First-principles data

| Crystal | Symmetry | System | Theory | Atomic volume [Å³/atom] |
|---|---|---|---|---|
| CaxY1−xVO3 (x = 0.125) | Pnma, orthorhombic | chemically disordered alloy | r2SCAN+U | 11.2 |
| BixEu1−xVO4 (x = 0.25) | I41/amd, tetragonal | chemically disordered alloy | r²SCAN | 14.0 |
| Mn4Sb3As | P-6m2, hexagonal | - | r²SCAN | 20.6 |
| CuAlxB1−xSe2 (x = 0.357) | I-42d, tetragonal | chemically disordered alloy | r²SCAN | 18.5 |
| Nb3Te0.5Pt0.5 | Pm-3n, cubic | chemically disordered alloy | r²SCAN | 17.8 |
| Co2Mn0.5Zr0.5Sn | Fm-3m, cubic | chemically disordered alloy | r²SCAN | 14.3 |
| (AsxSb1−x)2Te3 (x = 0.6335) | R-3m, rhombohedral | chemically disordered alloy | r2SCAN+rVV10 | 30.2 |
| NiBa2 | P63mc, hexagonal | - | r2SCAN+rVV10 | 41.5 |
| AlSb2S4Br | C2/m, monoclinic | - | r2SCAN+rVV10 | 23.0 |
| GdTixCr1−xO3 (x = 0.25) | Pnma, orthorhombic | chemically disordered alloy | r2SCAN+U | 11.4 |
| As3SeI7 | Cm | - | r2SCAN+rVV10 | 34.9 |
| GdOAt | P4/nmm, tetragonal | - | r2SCAN+rVV10 | 25.3 |